Calculated properties

monoclinic Zr2CuGa3(010) surface (No. 8); r²SCAN; vacuum work function 4.4 eV